DFT results

| formula | case | functional | remark | result |
|---|---|---|---|---|
| SiO2 on Si(001) | Si dangling bond (backed by three Si, a centre of the Pb family) near the interface, 0.9 Å into the Si from interface 1, total charge 0, reaction: Si• + H2 → Si-H + H | HSE06 | one path at one site in one model; the released atom ends up bonded, not free; this method missed its lab check | E_IS − E(DB⁰) − E(H2, gas) 0.19 eV; apparent activation energy relative to the separated neutral dangling bond and gas-phase H2 0.70 eV |
| a Si dangling bond (backed by two C and one O) near the interface of SiO2 on 3C-SiC(001) | 0.8 Å into the 3C-SiC from interface 2, total charge 0, reaction: Si• + H2 → Si-H + H | r2SCAN | one path at one site in one model; the same calculation in HSE06 missed its lab check | E_IS − E(DB⁰) − E(H2, gas) -0.02 eV; apparent activation energy relative to the separated neutral dangling bond and gas-phase H2 1.24 eV; relative energy of the final state (zero: separated neutral dangling bond and H2 gas molecule) 1.20 eV; ΔE_rxn (separated reactants → separated products) 1.28 eV |